Within r2SCAN+rVV10, an F atom (bonded to 2 Ga of the surface) of reacted HF (split into F (on Ga) and H (on O)) on bare (010) face of beta-Ga2O3 (coverage 0.73 per nm²) (remark: the surface is metastable, as it has a lower form; other products may be lower) is found to have a length of the shortest bond from fluorine to surface gallium of 1.89 Å, a longest F–Ga(surf) bond length of 1.97 Å and a height relative to the topmost heavy atom of the surface before adsorption of 1.0 Å.